First-principles data

MnAu3, (100) film, about 8 Å thick, with Cu for the outermost Au
functional: HSE12s
calculated band-gap energy: 0.0 eV

SrPd4Bi2(100) surface (P42/mnm), 12.3 Å thick film
functional: r2SCAN+SOC
calculated band-gap energy: 0.0 eV

UBi2O6(11-20) surface (P-3m1), 3.9 Å thick film
functional: HSE06
calculated band-gap energy: 3.8 eV

ordered Hf0.5Zr0.5Se1.5Te0.5 (C2/m)
functional: rVV10
calculated band-gap energy: 0.0 eV

La2Ni3(110) surface (Cmce), 6.6 Å thick film
functional: PBEsol
calculated band-gap energy: 0.0 eV

CsRbAu2S4 (P4/m)
functional: HLE17
calculated band-gap energy: 1.5 eV

Mg3NiIn3Ge2 (P-62m), (10-10) surface, 18.8 Å film
functional: r2SCAN+rVV10
calculated band-gap energy: 0.0 eV

Y5CuIn4(110) surface (P4/mmm), 9.9 Å thick film
functional: HSE06
calculated band-gap energy: 0.0 eV

MgPdGa(010) surface (Pnma), 8.3 Å thick film
functional: GAM
calculated band-gap energy: 0.0 eV

YPt4Ge, thin (001)-oriented layer, thickness t ≈ 14 Å (ordered-cell indices)
functional: PBEsol
calculated band-gap energy: 0.0 eV

Fe3Ge (Fm-3m), (110) surface, 6.0 Å film
functional: PBEsol+DMFT
calculated band-gap energy: 0.0 eV

ZrS2 (R-3m), two-dimensional (2D) nanosheet, N = 3 layers
functional: HSE06+D3
calculated band-gap energy: 1.9 eV
measured: bulk ZrS2 (1T, P-3m1): band gap 1.68 eV

AlSiP3(001) surface (Pnma), 6.1 Å thick film
functional: PBEsol
calculated band-gap energy: 1.1 eV

Ta2PtPd4(100) surface (C2/m), 4.4 Å thick film
functional: HSE06
calculated band-gap energy: 0.0 eV

ordered Hf0.5Zr0.5SSe (P21/m), two-dimensional (2D) nanosheet, layer count 1
functional: HSE06+D3
calculated band-gap energy: 1.5 eV

HfNbIn (I4mm)
functional: r2SCAN+D3(BJ)
calculated band-gap energy: 0.0 eV